DFT results

| crystal | system | theory | remark | D(0 K) [eV] |
|---|---|---|---|---|
| SiF2Br⁺ formation from gaseous SiF2ClBr⁺ by neutral loss of Cl | - | ωB97M-V//ωB97X-D3(BJ) | not checked against measurements | 1.96 |
| the gas-phase dissociation Si(OMe)2(OiPr)⁻ → Si(OMe)(OiPr) + OCH3⁻ | - | ωB97M-V//ωB97X-D3(BJ) | not checked against measurements | 2.72 |
| the gas-phase dissociation AlBr3(thf)⁻ (in loosely held pieces) → AlBr2(thf) + Br⁻ | thf: tetrahydrofuran | ωB97M-V//ωB97X-D3(BJ) | not checked against measurements | 1.54 |
| gas-phase dissociation Hf(OMe)4(PH3)⁺ (rearranged) → Hf(OMe)4 + PH3⁺ | - | ωB97M-V//ωB97X-D3(BJ) | not checked against measurements | 2.29 |
| the gas-phase dissociation Al(NEt2)3⁻ → Al(NEt2)2⁻ + NEt2 | - | ωB97M-V//ωB97X-D3(BJ) | not checked against measurements; the ion is at best metastable | 2.45 |
| gas-phase dissociation Hf(CF3)(OMe)3⁻ → Hf(OMe)3 + CF3⁻ | - | ωB97M-V//ωB97X-D3(BJ) | not checked against measurements; the ion is at best metastable; a dipole-bound anion wouldn't show in this basis | 1.79 |
| gas-phase dissociation Zr(NMe2)2(OH)2⁻ → Zr(NMe2)2(OH) + OH⁻ | - | ωB97M-V//ωB97X-D3(BJ) | not checked against measurements; the ion is at best metastable | 3.25 |
| the gas-phase dissociation GeHBr⁺ → GeBr + H⁺ | - | ωB97M-V//ωB97X-D3(BJ) | not checked against measurements | 7.01 |
| anion dissociation (WOF⁻ → WO⁻ + F, gas phase) | - | ωB97M-V//ωB97X-D3(BJ) | not checked against measurements; a ground state's spin is unsure | 6.72 |
| the gas-phase dissociation ZrCl(OMe)3⁻ → ZrCl(OMe)2⁻ + OCH3 | - | ωB97M-V//ωB97X-D3(BJ) | not checked against measurements; the ion is at best metastable; a dipole-bound anion wouldn't show in this basis | 4.26 |
| gas-phase dissociation ZrCl2(OiPr)⁺ → ZrCl(OiPr)⁺ + Cl | - | ωB97M-V//ωB97X-D3(BJ) | not checked against measurements | 4.68 |
| loss of CF3⁺ from gaseous CF3CHFCF3⁺ to leave neutral CF3CHF | parent molecule: 1,1,1,2,3,3,3-heptafluoropropane | ωB97M-V//ωB97X-D3(BJ) | not checked against measurements | 0.67 |
| the gas-phase dissociation SiH2(CO)⁻ → SiH2⁻ + CO | - | ωB97M-V//ωB97X-D3(BJ) | not checked against measurements | 0.47 |
| bond cleavage in isolated AlF(NH2)⁻ giving AlF + NH2⁻ | - | ωB97M-V//ωB97X-D3(BJ) | not checked against measurements | 3.02 |
| the gas-phase dissociation HfI(NMe2)3⁺ → HfI(NMe2)2⁺ + NMe2 | - | ωB97M-V//ωB97X-D3(BJ) | not checked against measurements | 2.71 |
| InCl(NH3)⁺ formation from gaseous InCl2(NH3)⁺ by neutral loss of Cl | - | ωB97M-V//ωB97X-D3(BJ) | not checked against measurements | 3.50 |
| loss of OH⁺ from gaseous Ir(OH)2⁺ to leave neutral Ir(OH) | - | ωB97M-V//ωB97X-D3(BJ) | not checked against measurements | 8.26 |
| gas-phase elimination of an atomic chlorine anion from AlCl2(NiPr2)⁻ to leave AlCl(NiPr2) | - | ωB97M-V//ωB97X-D3(BJ) | not checked against measurements | 2.20 |
| the gas-phase dissociation MoCp⁺ → Mo + Cp⁺ | - | ωB97M-V//ωB97X-D3(BJ) | not checked against measurements | 4.94 |
| the gas-phase dissociation AlMe2Ph⁻ → AlMePh⁻ + CH3 | - | ωB97M-V//ωB97X-D3(BJ) | not checked against measurements | 2.52 |
| reaction SeF2⁺(g) → SeF(g) + F⁺(g) | - | ωB97M-V//ωB97X-D3(BJ) | not checked against measurements | 11.14 |
| the gas-phase dissociation PFBr⁻ → PBr + F⁻ | - | ωB97M-V//ωB97X-D3(BJ) | not checked against measurements | 2.90 |
| the gas-phase dissociation SnOCl2⁻ → SnOCl + Cl⁻ | - | ωB97M-V//ωB97X-D3(BJ) | not checked against measurements | 2.21 |
| bond cleavage in isolated CoO(OH)2⁻ giving CoO(OH) + OH⁻ | - | ωB97M-V//ωB97X-D3(BJ) | not checked against measurements; the double hybrid and the other functionals disagree | 3.69 |
| reaction GeHF2Cl⁺(g) → GeHF2(g) + Cl⁺(g) | - | ωB97M-V//ωB97X-D3(BJ) | not checked against measurements | 5.07 |
| the gas-phase dissociation HCOOH⁺ → HCO + OH⁺ | parent molecule: formic acid | ωB97M-V//ωB97X-D3(BJ) | not checked against measurements | 6.48 |
| the gas-phase dissociation RuI2(CO)4⁺ (rearranged) → RuI2(CO)3 + CO⁺ | - | ωB97M-V//ωB97X-D3(BJ) | not checked against measurements | 7.47 |
| the gas-phase dissociation CrOCl2⁻ → CrCl2 + O⁻ | - | ωB97M-V//ωB97X-D3(BJ) | not checked against measurements; unsure, as CCSD(T) disagrees | 5.97 |
| dissociation of rearranged CoOCl2⁺ into CoOCl and Cl⁺ in the gas phase | - | ωB97M-V//ωB97X-D3(BJ) | not checked against measurements; the double hybrid and the other functionals disagree; unsure, as CCSD(T) disagrees | 4.20 |
| the gas-phase dissociation WH5⁻ → WH4 + H⁻ | - | ωB97M-V//ωB97X-D3(BJ) | not checked against measurements | 3.00 |
| the gas-phase dissociation BrO2⁻ → BrO + O⁻ | - | ωB97M-V//ωB97X-D3(BJ) | not checked against measurements | 2.96 |
| gas-phase elimination of an atomic fluorine anion from SiFCl⁻ to leave SiCl | - | ωB97M-V//ωB97X-D3(BJ) | not checked against measurements | 3.74 |